Calculated properties

[HSE06 ΔSCF on r2SCAN+rVV10 geometries] clean MgO(100) surface, C atom (bonded to 3 H and Al; one of 2 alike) of intact adsorbed AlMe2(OiPr), coverage 0.71 per nm² (remark: not checked against measurements): C 1s core-electron binding energy shift (ΔCEBE) relative to C attached to 3 H and Al in an isolated (CH3)2AlOCH(CH3)2 molecule = -1.66 eV
[r²SCAN] TaN [P-6m2], Br migration by the interstitial mechanism, at rest Br takes a site of N and pushes that atom out, at the highest saddle for diffusion along [001], Br next to 3 N and 6 Ta: Br Bader charge = -0.71 e, bromine atomic volume V from Bader partitioning = 12.8 Å³
[LDA on r2SCAN+rVV10 geometries] shorted metal-ferroelectric-metal structure of Pca2_1 Hf0.5Zr0.5O2(001) with Mo(110) as top and bottom electrodes, 8 cation planes thick, ordered alloy, bcc Mo strained to fit the film, abrupt single-domain model, polarization counted from cubic fluorite, with V in place of all the outermost cations and 1/2 O added for each outermost cation at its top interface, polarized toward the top interface (remark: not checked against measurements; sensitive to spin): internal electric field along the film normal (positive along the polarization) = 3.5 MV/cm
[PBEsol + non-self-consistent spin-orbit coupling on rescaled r2SCAN geometries] trigonal Pt2Al3 [#164], unsupported 1.04-nm-thick nanosheet with (0001) faces, made, 10 atomic layers, both faces Al-terminated and cut 0.97 Å above the next Pt layer: DOS at E_F = 0.224 states/(eV atom)
[LDA on r2SCAN+rVV10 geometries] MFM capacitor at V = 0 (film: Pca21 Hf0.5Zr0.5O2 (001), both electrodes: IrO2 (100) with O termination), 8 cation planes thick, ordered alloy, rutile IrO2 strained to fit the film, abrupt single-domain model, polarization counted from cubic fluorite, with 1/2 O added for each outermost cation at its top interface, polarized toward the top interface, reached by spontaneous reversal from the opposite polarity (remark: not checked against measurements): internal electric field along the film normal (positive along the polarization) = -5.2 MV/cm
[transition-state theory on RPBE with r2SCAN+rVV10's prefactor] single Fe adatom at a type-A step edge (square microfacet) of Re(0001) (remark: the same calculation in r2SCAN+rVV10 missed its lab check on barriers; the prefactor is assumed, and may be tenfold off): step-down rate per path via exchange with a step-edge atom at 25 °C = 2.5 s⁻¹, step-down rate per path via exchange with a step-edge atom at 100 °C = 660 s⁻¹, step-down rate per path via exchange with a step-edge atom at 250 °C = 380000 s⁻¹, step-down rate per path via exchange with a step-edge atom at 400 °C = 1.3e+07 s⁻¹
[r2SCAN+rVV10//rev-vdW-DF2] reaction Ni(tmeda)Cl2* → Ni(CH3N(CH2)CH2CH2N(CH3)CH3)Cl2* + H* on Ni/Si-terminated NiSi(111) precovered with 2.6 H per nm², 1.54 nm² cell, tmeda: tetramethylethylenediamine (remark: the same calculation in rev-vdW-DF2 missed its lab check on clean surfaces' barriers; an adsorbed state may be short-lived; only an estimate, as no saddle converged; may be bound too weakly, as this method favours another spin): forward barrier E_a,fwd, referenced to the adsorbed reactant = 2.62 eV
[RPBE-D3(0) on r2SCAN+rVV10 geometries] isolated B atom on unsupported monolayer WS2 (1H phase) with one upper-surface S vacancy, at the transition state for passing through (remark: bonds of the sheet break open): total magnetic moment = 1 μ_B
[harmonic transition-state theory on rev-vdW-DF2] dissociation of adsorbed SiI3N(CH3)2 into adsorbed N(CH3)2 and SiI3 on the (110) surface of tetragonal MoSi2, Mo/Si-terminated (remark: this method missed its lab check on barriers): log10 of the forward rate constant in s⁻¹ at 200 °C = 1.8, log10 of the forward rate constant in s⁻¹ at 300 °C = 3.7, log10 of the forward rate constant in s⁻¹ at 400 °C = 5.1, log10 of the reverse rate coefficient in s⁻¹ per surface site at 300 °C, for unit coverages of the reacting species = -0.4, log10 of the reactive sticking coefficient at 300 °C = 0.0
[rev-vdW-DF2] Mo(111) with subsurface interstitial F, 1.9 F atoms/nm², most stable site up to 2.15 Å deep: wavenumber ν̃ of the lowest of three localised fluorine vibrations in a static lattice = 156 cm⁻¹, intermediate frequency among the three frozen-host vibrational modes of the fluorine atom = 271 cm⁻¹, frozen-host frequency of the hardest of the three vibrational modes of the fluorine atom = 403 cm⁻¹
[DFT-LDA] Ruddlesden-Popper-type Ca4Zr3O10, (001) film at +2% biaxial strain, space group Pc, the ideal Ruddlesden-Popper cell's axes a ≤ b, single domain at 0 K and fixed strain (remark: not checked against measurements; the Ruddlesden-Popper cell can't hold tilts that may lower it): lowest principal value of the static dielectric constant κ = 22.2, second-largest eigenvalue of the total (electronic + ionic) dielectric tensor = 30.3, maximum static dielectric eigenvalue ε_max = 31.1
[rev-vdW-DF2] SiHI2 adsorbed on Si-terminated MnP-type RhSi(011) (axes b < a < c) precovered with 8.8 Cl per nm², 1.58 nm² cell: net QTAIM charge on the adsorbate = 0.66 e, work function change upon adsorption, ΔΦ = -0.41 eV, highest unscaled harmonic adsorbate frequency ω_max = 1673 cm⁻¹